{"compound": "AuMnO3", "space_group": "No. 11", "method": "PBEsol", "remark": "not the ground state", "bulk elastic modulus [GPa]": 88}
{"compound": "SnGe3Se3Te", "space_group": "No. 8", "method": "PBEsol", "bulk elastic modulus [GPa]": 46}